{"compound": "GeSi2", "space_group": "Imm2", "system": "(001)-plane biaxial strain: +1.6%", "method": "PW91", "remark": "without LO-TO splitting", "highest zone-center phonon [cm⁻¹]": 458}
{"compound": "Cu2GaAlO4", "space_group": "C2/m", "method": "MACE-MPA-0+D3(BJ) (machine-learned potential)", "bulk modulus [GPa]": 160}
{"compound": "In4Ga3ScN8", "space_group": "Pm", "method": "mBJ", "theoretical smallest direct gap [eV]": 1.546}
{"compound": "TaWMo2S8", "space_group": "Pmm2", "method": "DFT (LDA)", "remark": "doubtful: it includes the strain energy of another functional's geometry", "formation energy [eV per atom]": -1.11}
{"compound": "fluorite-type CoSi2", "system": "pressurized to 3 GPa", "method": "SCAN", "remark": "without LO-TO splitting", "highest zone-center phonon [cm⁻¹]": 357}
{"compound": "ZrSi4C4Sn", "space_group": "Imm2", "method": "DFT-PBE", "formation energy [eV per atom]": 0.07}
{"compound": "AuTeI", "space_group": "P21/c", "method": "PBE+D3(BJ)", "shortest distance from Te to its first shell of neighbours [Å]": 2.666, "longest distance from Te to its first shell of neighbours [Å]": 2.700}
{"compound": "Ca3MnO4", "space_group": "P4/mmm", "method": "r2SCAN+rVV10", "remark": "not the ground state", "magnetic moment [μB per atom]": 0.62}